{"formula": "NaAlSi2O6 jadeite", "xc": "r2SCAN meta-GGA", "gap slope with pressure [meV/GPa]": 64.1, "computed gap slope with log volume [eV]": -8.78, "computed least direct gap slope with log volume [eV]": -8.78, "hydrostatic bulk modulus [GPa]": 137, "experiment": "bulk modulus = 125 GPa (jadeite, isothermal, K' fixed at 5.0, P-V-T X-ray diffraction)"}
{"formula": "Hf6SiBi2", "sg": "P-62m", "xc": "r2SCAN meta-GGA", "electrons per atom (filled shells, Hf 5d)": 3.2, "band centre from the Fermi level (filled shells, Hf 5d) [eV]": -2.30, "electrons per atom (filled shells, Si 3p)": 2.9, "band centre from the Fermi level (filled shells, Si 3p) [eV]": -3.80, "electrons per atom (filled shells, Bi 6s)": 1.5, "band centre from the Fermi level (filled shells, Bi 6s) [eV]": -12.48}
{"formula": "CsBa2SnS4Cl", "sg": "I4/mcm, #140", "xc": "r²SCAN+rVV10", "quadrupole coupling size (S) [MHz]": 22.3, "highest NQR line (S) [MHz]": 11.2, "field gradient Vzz (Cl) [×10²¹ V/m²]": -3.38, "field gradient's asymmetry (Cl)": 0.00, "quadrupole coupling size (Cl) [MHz]": 6.67, "highest NQR line (Cl) [MHz]": 3.34}
{"formula": "ScRu6Al5", "sg": "Immm, #71", "xc": "r2SCAN meta-GGA", "bulk modulus [GPa]": 205}
{"formula": "CaLaPdSi2", "sg": "C2/m, #12", "xc": "r2SCAN meta-GGA", "shear modulus [GPa]": 38.4, "Young's modulus [GPa]": 98.4, "Poisson ratio": 0.28, "density [g/cm³]": 4.93, "hydrostatic bulk modulus [GPa]": 73.8, "universal anisotropy index": 0.33}
{"formula": "NpFe2Ge2", "sg": "C2/m, #12", "xc": "r2SCAN meta-GGA", "elastic constant (C44) [GPa]": 77.8, "elastic constant (C55) [GPa]": 66.7, "elastic constant (C66) [GPa]": 62.6, "elastic constant (C15) [GPa]": -4.7, "elastic constant (C25) [GPa]": -7.7, "elastic constant (C35) [GPa]": 13.5}
{"formula": "NiCu2Zn6", "sg": "P-3m1, #164", "xc": "r2SCAN meta-GGA", "interband ε2 (0.5 eV)": 96, "interband ε2 (0.75 eV)": 50, "interband ε2 (1 eV)": 18, "interband ε2 (1.25 eV)": 11, "interband ε2 (1.5 eV)": 11, "interband ε2 (2 eV)": 18}
{"formula": "Y6GeSe3S2", "sg": "C2/m", "xc": "r2SCAN meta-GGA", "states at the Fermi level [per eV per atom]": 0.35}
{"formula": "SrSc2Se4", "sg": "P2/m, #10", "xc": "r²SCAN+rVV10", "electrons per atom (filled shells, Sc 3d)": 1.6, "electrons per atom (filled shells, Se 4p)": 4.9, "band centre from the valence band top (filled shells, Se 4p) [eV]": -2.27}
{"formula": "BaRh4B4", "sg": "P42/n, #86", "xc": "r2SCAN meta-GGA", "permittivity at 633 nm (ε1)": 5.9, "permittivity at 633 nm (ε2)": 20}
{"formula": "SrFeF4", "sg": "I4/mcm, #140", "xc": "r²SCAN+U shifted to the HSE06 gap", "refractive index at 589 nm (across c)": 1.52, "refractive index at 589 nm (along c)": 1.50}
{"formula": "Sr3Zn2Si2", "sg": "C2/m, #12", "xc": "r2SCAN meta-GGA", "states at the Fermi level per eV per atom of its element (Sr 4d)": 0.56, "states at the Fermi level per eV per atom of its element (Zn 3d)": 0.007, "states at the Fermi level per eV per atom of its element (Si 3p)": 0.43}